| Formula | System | Functional | Remark | log10[k(250 °C)/s⁻¹] for the adsorbed precursor state reacting |
|---|---|---|---|---|
| amorphous SiO2 with 4.1 OH/nm² | reaction [C2H3O2]* + AlMe2(OiPr) → Me* + [C2H3O2]AlMe(OiPr) (AlMe2(OiPr) = isopropoxodimethylaluminium) at a full inhibitor layer of acetic acid (bound by AcOH + OH* → C2H3O2* + H2O; 3.4 per nm²), surface cell area 1.45 nm², p = 10 Pa | transition-state theory on ωB97M-V//r2SCAN+rVV10 | not checked against measurements; an unconfirmed saddle; one patch of a glass that a learned potential made; the slab has a lower form; with estimated vibrations | -2.0 |
| bare tungsten(110) | reaction Mo(NtBu)2(NMe2)2 → Mo(NtBu)2(NMe2)* + NMe2* (Mo(NtBu)2(NMe2)2 = bis(tert-butylimido)bis(dimethylamido)molybdenum) at a full inhibitor layer of pyridine (bound by pyridine → C5H4N* + ½ H2; 4.7 per nm²), surface cell area 1.48 nm², p = 10 Pa | transition-state theory on optB88-vdW//r2SCAN+rVV10 | not checked against measurements; a structure isn't fully relaxed; from a constrained structure, not a true saddle; with estimated vibrations | -62.9 |
| NH2/NH-terminated amorphous Si3N4 (4.3 NH2/nm², 4.3 NH/nm²) | reaction N-H* + MoO2(acac)2 → N-MoO(OH)(acac)2* (MoO2(acac)2 = bis(acetylacetonato)dioxomolybdenum), surface cell area 2.33 nm², p = 10 Pa | transition-state theory on HSE06-D3(BJ)//r2SCAN+rVV10 | r2SCAN+rVV10 missed its lab check on sticking probabilities; its edge-sharing tetrahedra may be unusually reactive; one patch of a glass that a learned potential made; the slab has a lower form; with estimated vibrations | 2.7 |
| hydroxyl-covered (-111) face of monoclinic-phase HfO2 with 2.3 singly coordinated and 2.3 bridging OH species per nm² | reaction aniline → NHPh* + H* (by N-H scission), surface cell area 1.31 nm², p = 10 Pa | transition-state theory on optB88-vdW//r2SCAN+rVV10 | r2SCAN+rVV10 missed its lab check on sticking probabilities; the adsorbed and transition states count from slightly different forms of the surface; the reference surface relaxed to a lower form; the surface rearranged as it relaxed; with estimated vibrations | 4.8 |
| amorphous Al2O3 with 7.2 OH/nm² | reaction O-H* + butanal → O-(butanal·H)*, surface cell area 1.11 nm², p = 10 Pa | transition-state theory on optB88-vdW//r2SCAN+rVV10 | r2SCAN+rVV10 missed its lab check on sticking probabilities; includes a surface proton's move; one patch of a glass that a learned potential made; other bonds change too; the slab has a lower form; with estimated vibrations | 2.5 |
| bare ruthenium(0001) | reaction Ru(EtCp)(dmpd) → C14H19Ru* + H* (by C-H scission; Ru(EtCp)(dmpd) = (2,4-dimethylpentadienyl)(ethylcyclopentadienyl)ruthenium) at a full inhibitor layer of butylphosphonic acid (bound by BuPO3H2 → PC4H10O3* + ½ H2; 5.7 per nm²), surface cell area 1.57 nm², p = 10 Pa | transition-state theory on optB88-vdW//r2SCAN+rVV10 | not checked against measurements; a surface atom is drawn up, over an unknown barrier; from a constrained structure, not a true saddle; the reference layer relaxed to a lower form; with estimated vibrations | -57.0 |